According to HSE06, SrCo(CO₃)₂ [P1̄] has a max abs(m) in Co atomic spheres of 2.66 Bohr magnetons. At the r²SCAN level, hexagonal perovskite NaBa₃Ru₂O₉ shows a σ_abs/V for a small spherical nanoparticle in water at λ = 400–700 nm of 8.2 μm²/μm³ and a σ_abs/V for a small spherical nanoparticle in water at λ = 700–1350 nm of 2.6 μm²/μm³. At the r²SCAN level, Mg₂FeNi₅B₂ [P4/mbm] shows a resistivity–mean free path product along the worst axis of 17.4 ×10⁻¹⁶ Ω m² and a spin polarization of the current of 20 %. According to r²SCAN, La₂FeC₄ [Ibam] has a V/N of 15.3 Å³ per atom. According to r2SCAN+rVV10, Na₃Tl₃SnI₈ [R3̄m] has a ⟨q_Bader⟩(Na) of 0.87 e, a ⟨q_Bader⟩(Tl) of 0.60 e, a ⟨q_Bader⟩(Sn) of 0.98 e and a ⟨q_Bader⟩(I) of -0.67 e. At the r²SCAN level, HfZrSb [Pnma] shows an intensity reflection coefficient at 450 nm of 46 %, an intensity reflection coefficient at 550 nm of 47 %, an intensity reflection coefficient at 633 nm of 49 % and an intensity reflection coefficient at 650 nm of 49 %. At the r2SCAN+U level, SrV₂O(PO₄)₂ [Pnma] shows a minimum phosphorus–oxygen bond distance d_min of 1.51 Å, a minimum vanadium–oxygen bond distance d_min of 1.88 Å and a minimum strontium–oxygen bond distance d_min of 2.44 Å. At the r²SCAN level, Mg4AgAu3 [R-3m] shows an interband ε_2 at 0.5 eV of 65, an interband ε_2 at 0.75 eV of 30, an interband ε_2 at 1 eV of 21, an interband ε_2 at 1.25 eV of 28, an interband ε_2 at 1.5 eV of 28 and an interband ε_2 at 2 eV of 13. At the r²SCAN level, Ni₃Cu₄Ge₂ [P6̄2m] shows an electron occupation of the 3d subshell per nickel atom of 8.9, a DOS-weighted average of E − E_F over occupied Ni 3d states of -1.94 eV, an electron occupation of the 3d subshell per copper atom of 9.8, a DOS-weighted average of E − E_F over occupied Cu 3d states of -3.31 eV, an electron occupation of the 4s subshell per germanium atom of 1.4 and a DOS-weighted average of E − E_F over occupied Ge 4s states of -9.93 eV. According to r²SCAN, Ba5Au5Zn2 [C2/m] has a second-order elastic constant C11 of 41.8 GPa, a second-order elastic constant C12 of 25.6 GPa, a second-order elastic constant C13 of 27.3 GPa, a second-order elastic constant C22 of 55.0 GPa, a second-order elastic constant C23 of 21.9 GPa and a second-order elastic constant C33 of 42.0 GPa. According to r²SCAN, La₄W₃N₁₀ [I4/mmm] has a formation energy from the elements of -1.24 eV per atom. At the r²SCAN level, TlNd(SeO₄)₂ [C2/m] (remark: 4f levels left out) shows a computed energy band gap of 4.43 eV.